Relaxed structures from a DFT study of these cases:
- an As dangling bond (backed by one As, one Ga and one In) with S in place of the As near the interface of Al2O3 on As-terminated In0.5Ga0.5As(001)
- an As dangling bond (backed by one As, one Ga and one In) near the interface of Al2O3 on As-terminated In0.5Ga0.5As(001)

They can include metastable forms and reference structures, such as a clean host or a free molecule. Learned potentials proposed many of the starting structures, and made any amorphous part.

A periodic cell (Al58As55Ga24H3In24O81S, charge -2), relaxed in r2SCAN:
246
Lattice="11.849 0 0 0 11.7451 0 -0.5169 -0.4714 31.2563" pbc="T T T"
As 7.549 6.897 0.037
As 7.959 2.077 0.246
As 4.114 4.694 0.223
As 1.078 0.84 0.271
H 5.299 5.673 0.295
As 10.825 5.01 0.437
S 9.948 10.305 0.361
As 0.785 6.756 0.566
As 3.645 9.434 0.664
In 6.034 8.638 1.365
In 0.098 2.876 1.541
Ga 2.763 11.519 1.622
In 5.769 2.954 1.666
In 11.464 8.911 1.736
Ga 8.841 11.716 1.731
Ga 8.908 5.917 1.75
Ga 2.704 5.844 1.926
As 4.166 1.358 3.051
As 10.197 1.522 3.121
As 7.366 10.2 3.09
As 7.43 4.379 3.153
As 4.3 7.301 3.151
As 1.405 10.156 3.231
As 1.496 4.227 3.318
As 10.078 7.365 3.346
In 11.674 -0.058 4.622
Ga 8.738 2.854 4.601
Ga 2.838 8.686 4.609
In 5.765 11.653 4.552
Ga 2.901 2.788 4.677
In 5.766 5.768 4.654
In 11.701 5.783 4.656
Ga 8.677 8.81 4.692
As 1.474 1.352 6.129
As 7.373 1.36 6.076
As 10.074 4.326 6.125
As 1.479 7.233 6.122
As 7.338 7.279 6.14
As 4.174 10.203 6.091
As 10.092 10.23 6.149
As 4.225 4.265 6.165
Ga 2.82 -0.115 7.589
Ga 8.725 -0.07 7.577
In 5.816 2.801 7.61
In 11.707 2.847 7.551
Ga 2.815 5.747 7.563
Ga 8.714 5.81 7.577
In 5.745 8.741 7.596
In 11.705 8.712 7.565
As 10.102 1.381 9.041
As 4.157 7.22 9.044
As 4.188 1.346 9.088
As 1.444 4.307 9.055
As 7.371 4.329 9.077
As 10.086 7.259 9.068
As 1.451 10.168 9.074
As 7.369 10.207 9.068
In -0.161 -0.094 10.512
Ga 2.81 2.837 10.508
Ga 8.755 2.853 10.495
In 11.652 5.74 10.515
In 5.726 5.767 10.54
Ga 2.796 8.655 10.514
Ga 8.722 8.74 10.534
In 5.792 -0.102 10.577
As 1.413 1.414 11.979
As 7.399 1.437 12.006
As 10.103 4.243 12.034
As 4.151 4.274 12.044
As 1.391 7.198 11.987
As 7.331 7.251 11.991
As 4.207 10.085 11.973
As 10.107 10.203 12.025
Ga 2.815 -0.13 13.286
Ga 8.677 5.734 13.39
Ga 8.784 0.007 13.464
In 5.815 2.865 13.537
Ga 2.691 5.698 13.464
In -0.17 8.676 13.482
In -0.149 2.817 13.584
In 5.774 8.669 13.569
As 4.16 1.268 14.781
As 1.446 10.269 14.797
As 4.026 7.146 14.912
As 9.988 7.162 14.864
As 7.436 10.295 14.88
As 7.338 4.441 15.049
As 10.139 1.369 15.139
As 1.404 4.271 15.133
Ga 8.8 8.8 16.306
Ga 2.869 8.882 16.256
In 5.645 -0.185 16.361
Ga 2.801 2.543 16.401
Ga 8.705 2.948 16.47
In 11.534 5.799 16.481
In -0.079 -0.218 16.589
In 5.527 5.747 16.553
As 0.771 7.993 17.49
As 6.601 7.987 17.513
As 4.566 3.558 17.74
H 8.43 0.35 17.754
As 2.12 0.596 17.769
As 7.321 1.387 17.779
As 10.659 9.483 17.918
As 4.684 9.617 17.856
As 9.987 4.525 18.253
H 1.099 7.707 18.943
Al 3.005 3.948 19.433
O 9.606 -0.25 19.758
O 1.399 4.663 19.751
O 6.869 5.894 19.827
Al -0.175 3.75 19.87
Al 6.909 7.841 19.913
O -0.017 1.962 19.966
Al 8.624 5.705 19.991
Al 1.562 1.056 20.066
Al 7.45 1.747 20.218
O 6.938 9.612 20.205
O 4.518 0.342 20.341
O 8.766 7.48 20.411
Al 10.397 1.046 20.52
O 9.124 2.331 20.537
Al 8.333 10.664 20.535
O 2.744 2.478 20.576
O 3.808 5.161 20.561
O 6.068 2.78 20.731
Al 5.63 10.819 20.654
Al 4.468 1.951 20.8
Al 5.462 5.744 20.878
O 7.129 0.163 20.965
Al 2.117 5.838 21.04
O 5.437 7.514 21.08
O 1.129 -0.123 21.271
O 2.62 7.52 21.396
O 11.13 3.879 21.589
O 8.72 4.956 21.621
O 0.372 6.392 21.594
Al 9.835 8.23 21.679
O -0.318 8.892 21.84
O 9.118 9.856 21.896
Al 9.325 3.322 22.032
Al 4.127 8.312 22.018
O 4.736 10.024 22.035
O 10.498 0.732 22.293
O 6.218 5.125 22.403
Al 1.073 7.858 22.384
Al 0.638 10.406 22.375
O 4.367 2.674 22.507
Al 6.155 3.325 22.484
O 1.97 4.776 22.51
Al 0.163 4.999 22.638
O 7.781 2.547 22.657
Al 2.7 3.239 22.846
Al 7.899 5.89 22.949
O 9.277 7.152 23.008
O 1.925 9.397 23.03
O 1.221 2.43 23.328
Al 9.712 10.806 23.263
Al 11.399 1.83 23.361
Al 4.781 10.969 23.603
O 5.865 0.755 23.712
O 10.095 2.998 23.68
O 4.082 7.693 23.708
O 11.397 10.701 23.833
O 8.453 0.004 24.029
Al 7.452 1.463 24.024
O 3.522 0.5 24.134
O 1.213 7.298 24.078
O 7.071 7.066 24.217
O 6.094 3.141 24.32
O 11.417 5.174 24.32
O 8.287 4.841 24.408
O 6.129 10.043 24.409
Al 4.621 1.925 24.465
O 9.043 9.426 24.542
O 3.208 3.292 24.648
Al 2.561 8.554 24.586
Al 8.795 7.701 24.653
Al 5.371 7.148 24.778
Al 9.942 4.28 24.924
O 3.749 9.946 24.853
O -0.039 1.351 25.018
Al 7.713 10.437 25.026
Al 1.492 2.356 25.249
Al 6.667 4.586 25.17
O 5.102 5.448 25.276
Al 0.781 6.104 25.326
Al -0.149 -0.331 25.429
Al 3.009 -0.326 25.694
O 7.855 1.614 25.821
Al 3.579 4.609 25.847
O 2.433 5.873 25.936
O 9.553 6.948 25.983
Al 5.31 9.813 26.018
O 1.344 10.707 25.958
O 0.927 3.648 26.249
O 2.448 1.274 26.291
O 4.919 1.953 26.274
O 5.261 8.059 26.282
O 2.207 8.401 26.341
O 9.83 3.397 26.441
O 10.294 -0.011 26.492
Al 9.485 1.607 26.63
O 7.106 10.147 26.646
Al 6.53 2.285 26.808
O 6.81 4.036 26.798
O 0.257 6.703 26.895
O 4.423 11.099 26.873
Al 10.542 7.504 27.319
O 11.123 9.209 27.301
Al 1.118 9.52 27.38
O 3.457 3.827 27.459
Al 2.075 6.927 27.525
Al 3.472 2.01 27.568
Al 1.074 3.638 27.99
Al 5.158 7.555 28.012
Al 10.595 10.773 28.037
O 3.784 6.473 28.249
O 6.566 6.55 28.249
Al 9.665 3.653 28.298
Al 7.679 9.924 28.339
O 6.866 1.921 28.447
O 9.35 1.885 28.383
Al 6.736 4.835 28.409
O 8.447 8.389 28.447
O 0.434 11.109 28.399
O 1.833 2.102 28.603
O 11.321 4.023 28.698
O 1.626 5.257 28.73
O 1.748 8.408 28.691
O 4.671 9.104 28.737
O 9.002 11.082 28.693
Al 4.733 11.172 28.655
O 8.458 4.848 28.765
O 4.43 1.29 28.918
O 10.34 6.679 28.898
Al 3.591 4.843 29.01
O 2.942 10.985 29.129
O 6.512 11.087 29.052
O 5.372 4.021 29.176
Al 8.447 6.804 29.23
Al 7.961 0.732 29.252
Al 1.552 0.438 29.354
Al -0.175 5.605 29.524
Al 3.051 9.235 29.594
Al 5.656 2.31 29.73

A periodic cell (Al58As55Ga24H3In24O81S, charge -1, net moment 1 μB), relaxed in r2SCAN:
246
Lattice="11.849 0 0 0 11.7451 0 -0.5169 -0.4714 31.2563" pbc="T T T"
As 1.008 0.804 0.24
As 4.122 4.721 0.215
As 7.882 7.375 0.218
As 7.954 2.071 0.252
As 10.698 4.882 0.409
H 5.255 5.727 0.381
S 9.827 10.146 0.387
As 0.654 6.629 0.532
As 3.513 9.372 0.645
In 5.857 8.685 1.493
In 0.023 2.813 1.561
Ga 2.676 11.478 1.615
In 5.729 2.904 1.654
Ga 8.779 11.659 1.735
Ga 8.92 5.838 1.827
In 11.443 8.819 1.751
Ga 2.624 5.798 1.897
As 4.114 1.313 3.03
As 10.142 1.452 3.125
As 7.363 4.356 3.147
As 7.314 10.182 3.133
As 4.212 7.233 3.177
As 1.345 10.118 3.238
As 1.449 4.179 3.306
As 10.068 7.315 3.398
Ga 8.7 2.825 4.596
Ga 2.785 8.662 4.632
In 5.71 11.647 4.583
In 11.624 11.643 4.649
Ga 2.861 2.75 4.671
In 5.717 5.733 4.682
In 11.69 5.728 4.699
Ga 8.639 8.764 4.72
As 1.437 1.319 6.127
As 7.333 1.348 6.081
As 10.036 4.28 6.13
As 1.448 7.205 6.144
As 4.131 10.174 6.1
As 4.179 4.222 6.17
As 7.292 7.245 6.152
As 10.047 10.191 6.167
Ga 8.685 -0.093 7.587
In 5.779 2.777 7.632
In 11.675 2.81 7.566
Ga 2.786 5.716 7.582
Ga 8.679 5.773 7.587
In 5.707 8.717 7.614
In 11.668 8.68 7.591
Ga 2.782 11.603 7.602
As 10.07 1.348 9.047
As 4.155 1.314 9.095
As 1.411 4.279 9.061
As 7.339 4.303 9.087
As 4.128 7.19 9.054
As 10.05 7.222 9.075
As 1.419 10.141 9.082
As 7.334 10.185 9.073
In 11.661 -0.119 10.526
Ga 2.783 2.813 10.516
Ga 8.729 2.827 10.504
In 11.626 5.715 10.53
Ga 2.769 8.63 10.526
Ga 8.693 8.716 10.541
In 5.763 -0.127 10.593
In 5.703 5.746 10.557
As 1.39 1.39 11.983
As 7.375 1.415 12.011
As 4.127 4.249 12.047
As 10.079 4.215 12.039
As 1.367 7.176 11.995
As 7.307 7.231 11.998
As 4.181 10.058 11.982
As 10.082 10.176 12.028
Ga 2.795 -0.15 13.293
Ga 8.659 5.715 13.394
Ga 8.765 -0.014 13.469
In 5.797 2.847 13.545
Ga 2.674 5.677 13.471
In -0.189 8.662 13.493
In -0.164 2.796 13.592
In 5.753 8.648 13.583
As 4.143 1.25 14.783
As 1.429 10.255 14.808
As 4.009 7.121 14.924
As 9.971 7.145 14.865
As 7.418 10.278 14.882
As 10.128 1.346 15.14
As 1.391 4.252 15.135
As 7.322 4.423 15.051
Ga 8.785 8.784 16.307
Ga 2.854 8.865 16.262
In 5.63 -0.199 16.365
Ga 2.788 2.527 16.406
Ga 8.698 2.931 16.464
In 11.525 5.787 16.476
In -0.088 -0.23 16.608
In 5.52 5.728 16.567
As 0.757 7.978 17.493
As 6.588 7.977 17.511
H 8.425 0.33 17.742
As 4.562 3.528 17.749
As 2.118 0.586 17.781
As 7.319 1.369 17.773
As 10.643 9.466 17.922
As 4.67 9.604 17.86
As 9.988 4.516 18.247
H 1.082 7.686 18.945
Al 3.011 3.96 19.437
O 9.616 -0.235 19.748
O 1.409 4.675 19.751
O 6.881 5.902 19.824
Al -0.166 3.76 19.864
Al 6.921 7.851 19.907
O -0.001 1.973 19.968
Al 8.636 5.714 19.978
Al 1.575 1.068 20.077
Al 7.47 1.753 20.203
O 6.948 9.625 20.19
O 4.534 0.359 20.323
O 8.777 7.49 20.403
Al 10.41 1.057 20.51
O 9.14 2.342 20.529
Al 8.345 10.674 20.523
O 2.75 2.5 20.621
O 3.823 5.172 20.558
Al 5.642 10.833 20.642
O 6.098 2.798 20.715
Al 4.495 1.972 20.772
Al 5.477 5.755 20.877
O 7.142 0.174 20.963
Al 2.133 5.851 21.039
O 5.456 7.524 21.083
O 1.146 -0.108 21.282
O 2.639 7.53 21.401
O 11.146 3.886 21.588
O 8.739 4.965 21.609
O 0.389 6.403 21.597
Al 9.854 8.245 21.664
O -0.299 8.905 21.841
O 9.135 9.87 21.885
Al 9.343 3.333 22.024
Al 4.147 8.327 22.013
O 4.751 10.041 22.026
O 10.509 0.743 22.287
O 6.239 5.136 22.404
Al 1.089 7.867 22.385
Al 0.658 10.416 22.376
O 4.404 2.672 22.498
Al 6.18 3.335 22.468
O 1.989 4.779 22.503
Al 0.185 5.004 22.633
O 7.801 2.558 22.65
Al 2.717 3.224 22.784
Al 7.924 5.904 22.931
O 9.296 7.165 22.994
O 1.945 9.409 23.03
Al 9.737 10.834 23.24
O 1.241 2.434 23.313
Al 11.418 1.842 23.35
Al 4.804 10.98 23.593
O 5.893 0.757 23.728
O 10.112 3.008 23.679
O 4.107 7.716 23.712
O 11.416 10.724 23.829
O 8.477 0.02 24.021
Al 7.478 1.478 24.017
O 3.541 0.513 24.124
O 1.237 7.31 24.081
O 7.095 7.073 24.216
O 6.115 3.152 24.311
O 11.444 5.18 24.319
Al 4.641 1.94 24.443
O 8.312 4.856 24.393
O 6.15 10.032 24.393
O 9.066 9.44 24.534
O 3.228 3.3 24.625
Al 8.816 7.717 24.632
Al 2.587 8.572 24.571
Al 5.398 7.177 24.779
Al 9.963 4.295 24.916
O 3.776 9.964 24.853
O -0.019 1.381 25.016
Al 7.732 10.45 25
Al 6.684 4.612 25.128
Al 1.524 2.378 25.227
O 5.123 5.473 25.266
Al 0.814 6.103 25.319
Al -0.127 -0.303 25.418
Al 3.031 -0.305 25.683
O 7.895 1.647 25.813
Al 3.605 4.617 25.822
O 2.47 5.891 25.933
O 1.366 10.727 25.943
O 9.575 6.962 25.965
Al 5.334 9.838 26.009
O 0.971 3.671 26.245
O 2.468 1.294 26.288
O 4.944 1.964 26.261
O 5.32 8.079 26.303
O 2.241 8.424 26.328
O 10.324 0.021 26.495
O 9.859 3.436 26.453
Al 9.522 1.644 26.624
O 7.124 10.211 26.628
Al 6.557 2.305 26.78
O 6.821 4.066 26.765
O 0.293 6.714 26.895
O 4.432 11.109 26.879
Al 10.579 7.533 27.274
O 11.148 9.234 27.282
Al 1.143 9.541 27.358
O 3.512 3.85 27.453
Al 2.132 6.96 27.493
Al 3.504 2.03 27.551
Al 1.103 3.653 27.984
Al 5.203 7.593 28.036
Al 10.627 10.801 28.025
O 3.83 6.504 28.243
Al 9.697 3.686 28.316
Al 7.701 9.978 28.312
O 9.385 1.916 28.387
O 6.903 1.978 28.432
Al 6.759 4.831 28.362
O 6.593 6.562 28.364
O 8.427 8.426 28.404
O 0.472 11.121 28.385
O 1.863 2.127 28.61
O 11.356 4.075 28.698
O 1.672 5.288 28.706
O 1.777 8.429 28.67
O 9.039 11.108 28.705
Al 4.758 11.206 28.653
O 8.468 4.884 28.761
O 4.703 9.134 28.766
O 4.462 1.326 28.907
O 10.346 6.717 28.852
Al 3.623 4.875 28.993
O 6.541 11.137 29.037
Al 8.446 6.828 29.137
Al 7.997 0.774 29.239
O 5.423 4.071 29.213
O 2.98 11.02 29.166
Al 1.57 0.456 29.353
Al -0.103 5.69 29.419
Al 3.068 9.26 29.589
Al 5.69 2.336 29.719

A periodic cell (Al58As55Ga24H3In24O81S), relaxed in r2SCAN:
246
Lattice="11.849 0 0 0 11.7451 0 -0.5169 -0.4714 31.2563" pbc="T T T"
As 0.929 0.754 0.21
As 4.118 4.725 0.2
As 7.951 1.991 0.275
As 8.168 7.83 0.262
As 10.629 4.851 0.398
H 5.223 5.751 0.405
As 0.63 6.551 0.486
S 9.561 9.704 0.47
As 3.457 9.36 0.638
In 11.791 2.766 1.551
In 5.776 8.731 1.565
Ga 2.639 11.484 1.596
In 5.72 2.935 1.654
In 11.554 8.687 1.82
Ga 8.571 11.611 1.757
Ga 2.59 5.745 1.887
Ga 8.996 5.956 1.863
As 4.097 1.317 3
As 10.082 1.361 3.081
As 7.37 4.423 3.092
As 4.167 7.192 3.177
As 7.239 10.151 3.225
As 1.405 4.128 3.283
As 1.344 10.137 3.255
As 10.118 7.314 3.504
Ga 8.676 2.821 4.544
In 5.644 -0.065 4.628
Ga 2.768 8.646 4.644
Ga 2.837 2.736 4.663
In 5.703 5.719 4.685
In 11.584 11.628 4.668
In 11.711 5.662 4.755
Ga 8.634 8.75 4.782
As 1.416 1.305 6.119
As 7.314 1.369 6.069
As 10.009 4.234 6.125
As 4.102 10.157 6.113
As 4.158 4.206 6.158
As 1.441 7.193 6.159
As 7.268 7.226 6.165
As 10.03 10.187 6.201
Ga 8.659 -0.081 7.596
In 5.756 2.775 7.642
In 11.661 2.789 7.581
Ga 2.784 5.707 7.593
Ga 8.661 5.747 7.591
In 5.692 8.712 7.633
In 11.655 8.663 7.615
Ga 2.752 11.591 7.613
As 4.135 1.302 9.092
As 10.052 1.34 9.057
As 1.397 4.272 9.058
As 7.32 4.293 9.092
As 4.118 7.18 9.062
As 10.03 7.2 9.074
As 1.401 10.132 9.093
As 7.317 10.188 9.074
In 11.644 -0.128 10.541
Ga 2.768 2.806 10.519
Ga 8.714 2.823 10.514
In 11.615 5.706 10.54
Ga 2.756 8.621 10.537
Ga 8.678 8.709 10.542
In 5.744 -0.13 10.604
In 5.692 5.741 10.572
As 1.377 1.385 11.983
As 7.36 1.41 12.013
As 4.114 4.24 12.047
As 10.067 4.208 12.042
As 1.354 7.171 11.999
As 7.296 7.23 12.001
As 4.168 10.05 11.986
As 10.065 10.164 12.03
Ga 2.783 -0.154 13.297
Ga 8.651 5.713 13.397
Ga 8.753 -0.018 13.473
Ga 2.665 5.672 13.475
In -0.199 8.659 13.502
In -0.173 2.792 13.598
In 5.787 2.845 13.552
In 5.742 8.644 13.594
As 4.133 1.247 14.783
As 1.419 10.254 14.811
As 4 7.113 14.927
As 9.963 7.14 14.866
As 7.407 10.276 14.884
As 10.121 1.339 15.138
As 1.383 4.25 15.135
As 7.315 4.422 15.051
Ga 8.776 8.781 16.306
Ga 2.846 8.862 16.264
In 5.62 -0.201 16.369
Ga 2.78 2.524 16.406
Ga 8.694 2.928 16.461
In 11.52 5.787 16.479
In -0.094 -0.231 16.615
In 5.515 5.723 16.574
As 0.749 7.977 17.495
As 6.581 7.975 17.508
H 8.424 0.324 17.732
As 4.561 3.517 17.747
As 2.119 0.584 17.781
As 7.318 1.364 17.768
As 10.633 9.464 17.919
As 4.662 9.6 17.859
As 9.991 4.51 18.245
H 1.073 7.687 18.947
Al 3.018 3.964 19.438
O 9.625 -0.227 19.741
O 1.417 4.679 19.752
O 6.89 5.906 19.822
Al -0.157 3.764 19.863
Al 6.93 7.856 19.903
O 0.01 1.978 19.966
Al 8.644 5.718 19.973
Al 1.585 1.073 20.078
Al 7.48 1.756 20.195
O 6.956 9.631 20.179
O 4.542 0.367 20.315
O 8.786 7.495 20.395
Al 10.418 1.066 20.503
O 9.147 2.348 20.526
Al 8.352 10.68 20.512
O 2.759 2.507 20.638
O 3.834 5.175 20.556
Al 5.65 10.839 20.632
O 6.112 2.807 20.711
Al 4.51 1.979 20.763
Al 5.488 5.76 20.875
O 7.15 0.179 20.959
Al 2.145 5.854 21.041
O 5.469 7.529 21.084
O 1.156 -0.102 21.282
O 2.651 7.532 21.407
O 11.158 3.883 21.592
O 8.751 4.969 21.604
O 0.402 6.404 21.601
Al 9.864 8.254 21.653
O -0.286 8.909 21.839
O 9.147 9.88 21.877
Al 9.352 3.337 22.022
Al 4.16 8.332 22.011
O 4.759 10.048 22.019
O 10.516 0.754 22.283
O 6.25 5.142 22.405
Al 1.099 7.869 22.386
Al 0.673 10.418 22.37
O 4.424 2.669 22.499
Al 6.193 3.341 22.465
O 2.004 4.777 22.503
Al 0.201 5.003 22.632
O 7.812 2.565 22.652
Al 2.729 3.215 22.762
Al 7.936 5.91 22.922
O 9.306 7.171 22.981
O 1.958 9.413 23.029
Al 9.755 10.859 23.218
Al 11.427 1.855 23.346
O 1.256 2.432 23.315
Al 4.819 10.985 23.584
O 5.913 0.756 23.747
O 10.12 3.016 23.683
O 4.123 7.726 23.716
O 11.43 10.736 23.82
O 8.496 0.032 24.018
Al 7.495 1.489 24.02
O 3.556 0.521 24.121
O 1.249 7.318 24.087
O 7.111 7.077 24.221
O 6.128 3.161 24.315
O -0.384 5.181 24.321
Al 4.657 1.946 24.44
O 8.324 4.864 24.389
O 6.162 10.018 24.375
O 9.083 9.445 24.528
O 3.242 3.302 24.623
Al 8.834 7.723 24.618
Al 2.604 8.579 24.561
Al 5.416 7.192 24.783
Al 9.974 4.312 24.912
O 3.794 9.972 24.851
O -0.017 1.397 25.021
Al 7.744 10.454 24.969
Al 6.696 4.627 25.119
Al 1.54 2.385 25.22
O 5.136 5.488 25.271
Al 0.829 6.107 25.32
Al -0.116 -0.293 25.406
Al 3.043 -0.297 25.674
O 7.919 1.67 25.815
Al 3.621 4.62 25.811
O 2.486 5.897 25.936
O 9.607 6.954 25.939
O 1.379 10.735 25.93
Al 5.35 9.851 25.996
O 2.48 1.299 26.289
O 4.966 1.967 26.266
O 0.993 3.672 26.252
O 5.357 8.092 26.32
O 2.264 8.433 26.32
O 10.337 0.033 26.495
O 9.876 3.461 26.457
Al 9.551 1.666 26.609
O 7.139 10.257 26.604
Al 6.578 2.324 26.78
O 6.833 4.091 26.768
O 0.314 6.715 26.91
O 4.438 11.107 26.883
Al 10.591 7.555 27.243
O 11.171 9.248 27.257
Al 1.162 9.548 27.338
Al 3.525 2.034 27.54
O 3.541 3.854 27.451
Al 2.166 6.976 27.475
Al 1.118 3.65 27.986
Al 10.65 10.811 28.007
Al 5.227 7.616 28.053
O 3.858 6.518 28.243
Al 9.711 3.706 28.313
O 8.458 8.443 28.313
Al 7.732 10.002 28.269
O 9.403 1.928 28.381
O 6.927 2.008 28.444
Al 6.775 4.848 28.363
O 0.496 11.12 28.372
O 6.608 6.584 28.458
O 1.879 2.13 28.623
Al 4.777 11.208 28.65
O 11.372 4.099 28.697
O 1.703 5.292 28.696
O 1.794 8.438 28.66
O 9.078 11.102 28.738
O 8.484 4.915 28.769
O 10.364 6.749 28.83
O 4.72 9.151 28.79
O 4.479 1.33 28.901
Al 3.638 4.886 28.976
O 6.572 11.152 29.015
Al 8.477 6.867 29.097
Al 8.027 0.786 29.221
O 5.449 4.087 29.232
O 2.999 11.035 29.189
Al 1.576 0.456 29.347
Al -0.06 5.737 29.336
Al 3.074 9.272 29.587
Al 5.693 2.339 29.712

A periodic cell (Al58As55Ga24H3In24O81S, charge -1, net moment 1 μB), relaxed in r2SCAN:
246
Lattice="11.849 0 0 0 11.7451 0 -0.5169 -0.4714 31.2563" pbc="T T T"
As 7.566 6.924 0.043
As 7.983 2.091 0.239
As 4.117 4.689 0.206
H 5.296 5.671 0.29
As 1.353 1.101 0.376
As 10.747 4.962 0.412
S 10.393 10.643 0.392
As 0.731 6.68 0.536
As 3.612 9.382 0.647
In 6.01 8.611 1.369
Ga 8.871 0.001 1.696
In 11.768 2.924 1.701
In 5.782 2.954 1.65
In 11.505 8.863 1.732
Ga 2.812 11.412 1.732
Ga 8.885 5.907 1.76
Ga 2.69 5.821 1.901
As 4.188 1.349 3.049
As 7.409 10.192 3.029
As 4.287 7.275 3.148
As 10.151 1.482 3.211
As 7.42 4.377 3.165
As 1.506 4.225 3.331
As 10.078 7.362 3.333
As 1.396 10.113 3.281
In 5.818 11.645 4.533
Ga 2.875 8.672 4.641
Ga 2.905 2.769 4.69
Ga 8.721 2.883 4.652
In 5.761 5.764 4.669
In 11.714 5.801 4.669
Ga 8.688 8.811 4.686
In 11.687 11.665 4.675
As 1.484 1.348 6.145
As 7.374 1.36 6.092
As 10.088 4.344 6.136
As 1.492 7.237 6.136
As 7.343 7.284 6.132
As 4.214 10.208 6.083
As 4.225 4.253 6.167
As 10.087 10.214 6.167
Ga 8.729 -0.073 7.596
In 5.813 2.797 7.63
In 11.712 2.851 7.568
Ga 2.819 5.739 7.576
Ga 8.719 5.821 7.587
In 5.762 8.74 7.61
In 11.711 8.705 7.591
Ga 2.845 11.623 7.595
As 10.108 1.379 9.045
As 4.167 7.216 9.043
As 4.194 1.339 9.101
As 1.449 4.307 9.066
As 7.376 4.331 9.076
As 10.09 7.256 9.083
As 1.467 10.168 9.074
As 7.376 10.207 9.081
In -0.149 -0.095 10.519
Ga 2.814 2.834 10.52
Ga 8.759 2.854 10.501
In 11.657 5.738 10.534
In 5.734 5.766 10.549
Ga 2.806 8.651 10.52
In 5.799 -0.106 10.597
Ga 8.73 8.741 10.551
As 1.419 1.412 11.985
As 7.406 1.439 12.012
As 10.105 4.239 12.041
As 4.157 4.273 12.047
As 1.399 7.201 11.993
As 7.336 7.251 11.996
As 4.212 10.078 11.982
As 10.118 10.203 12.03
Ga 2.82 -0.134 13.292
Ga 8.68 5.734 13.398
Ga 8.793 0.007 13.471
In 5.819 2.865 13.546
Ga 2.698 5.697 13.471
In -0.162 8.679 13.495
In -0.145 2.813 13.593
In 5.779 8.663 13.583
As 4.162 1.268 14.784
As 1.453 10.273 14.809
As 4.032 7.138 14.923
As 9.994 7.162 14.867
As 7.442 10.294 14.881
As 10.147 1.365 15.145
As 1.409 4.271 15.134
As 7.339 4.441 15.054
Ga 8.807 8.802 16.311
Ga 2.872 8.877 16.264
In 5.65 -0.186 16.361
Ga 2.801 2.543 16.404
Ga 8.71 2.947 16.469
In 11.538 5.797 16.485
In -0.071 -0.216 16.606
In 5.531 5.739 16.571
As 0.777 7.989 17.494
As 6.605 7.987 17.512
H 8.435 0.344 17.746
As 2.129 0.605 17.786
As 7.327 1.382 17.771
As 4.566 3.54 17.756
As 10.666 9.48 17.926
As 4.689 9.618 17.859
As 9.984 4.519 18.246
H 1.107 7.704 18.947
Al 2.996 3.946 19.438
O 1.391 4.656 19.747
O 9.594 -0.261 19.755
O 6.863 5.891 19.823
Al -0.182 3.74 19.863
Al 6.905 7.838 19.911
O -0.021 1.951 19.972
Al 8.619 5.702 19.982
Al 1.559 1.052 20.085
Al 7.449 1.742 20.207
O 6.927 9.607 20.206
O 4.503 0.346 20.332
O 8.76 7.477 20.408
Al 10.39 1.033 20.515
O 9.123 2.322 20.53
Al 8.319 10.66 20.536
O 2.732 2.492 20.639
O 3.802 5.159 20.562
Al 5.613 10.816 20.637
O 6.076 2.787 20.719
Al 4.477 1.957 20.785
Al 5.458 5.74 20.875
O 7.113 0.162 20.956
Al 2.109 5.837 21.037
O 5.432 7.509 21.079
O 1.128 -0.13 21.284
O 2.612 7.518 21.398
O 11.122 3.872 21.582
O 8.718 4.951 21.611
O 0.364 6.389 21.589
Al 9.828 8.23 21.674
O -0.327 8.889 21.847
O 9.108 9.853 21.898
Al 9.321 3.316 22.022
Al 4.123 8.309 22.01
O 4.721 10.025 22.026
O 10.491 0.712 22.289
O 6.218 5.123 22.402
Al 1.063 7.85 22.387
Al 0.629 10.399 22.381
O 4.386 2.66 22.506
Al 6.161 3.323 22.475
O 1.961 4.763 22.499
O 7.779 2.539 22.649
Al 0.158 4.992 22.627
Al 2.689 3.205 22.768
Al 7.901 5.888 22.937
O 9.271 7.151 23.004
O 1.91 9.389 23.042
Al 11.394 1.818 23.349
O 1.216 2.413 23.306
Al 9.708 10.807 23.259
Al 4.77 10.967 23.593
O 5.862 0.745 23.726
O 10.089 2.983 23.67
O 4.08 7.696 23.706
O 11.392 10.701 23.844
O 8.447 0.001 24.03
Al 7.448 1.462 24.021
O 3.511 0.499 24.126
O 1.215 7.275 24.078
O 7.068 7.054 24.221
O 6.1 3.137 24.318
O 11.41 5.163 24.309
Al 4.613 1.929 24.442
O 8.292 4.838 24.396
O 6.113 10.026 24.399
O 9.032 9.425 24.545
O 3.198 3.286 24.618
Al 8.787 7.699 24.645
Al 2.56 8.539 24.575
Al 5.367 7.15 24.774
Al 9.94 4.266 24.907
O 3.733 9.948 24.854
O -0.042 1.363 25.017
Al 7.695 10.433 25.013
Al 6.668 4.596 25.147
Al 1.5 2.37 25.215
O 5.099 5.447 25.266
Al 0.792 6.064 25.318
Al -0.155 -0.317 25.429
Al 2.997 -0.319 25.686
O 7.86 1.619 25.819
Al 3.579 4.598 25.817
O 2.452 5.88 25.932
O 9.539 6.955 25.985
Al 5.291 9.818 26.008
O 1.328 10.731 26.003
O 0.938 3.674 26.221
O 2.439 1.287 26.281
O 4.913 1.963 26.263
O 5.256 8.063 26.282
O 2.196 8.406 26.33
O 9.838 3.402 26.437
O 10.299 -0.004 26.503
Al 9.488 1.615 26.625
O 7.083 10.168 26.64
Al 6.529 2.298 26.786
O 6.811 4.048 26.78
O 0.267 6.685 26.888
O 4.404 11.106 26.873
Al 10.56 7.496 27.288
O 11.118 9.206 27.295
O 3.443 3.829 27.448
Al 1.105 9.505 27.371
Al 3.479 2.015 27.542
Al 2.097 6.933 27.498
Al 1.083 3.648 27.963
Al 5.171 7.568 28.011
Al 10.567 10.762 28.034
O 3.796 6.486 28.247
Al 9.671 3.669 28.29
O 6.58 6.559 28.252
Al 7.646 9.954 28.332
O 6.855 1.946 28.434
O 9.347 1.901 28.382
Al 6.741 4.838 28.386
O 8.403 8.428 28.493
O 0.387 11.097 28.47
O 1.811 2.099 28.594
Al 4.723 11.188 28.647
O 11.332 4.046 28.682
O 1.639 5.269 28.71
O 1.747 8.405 28.682
O 4.67 9.117 28.738
O 8.98 11.1 28.689
O 8.459 4.86 28.755
O 4.414 1.304 28.914
O 10.334 6.698 28.874
Al 3.599 4.853 28.99
O 2.93 10.994 29.137
O 6.493 11.119 29.055
Al 7.961 0.765 29.233
O 5.372 4.039 29.163
Al 8.425 6.817 29.202
Al 1.542 0.433 29.303
Al -0.141 5.647 29.45
Al 3.048 9.236 29.582
Al 5.645 2.327 29.713
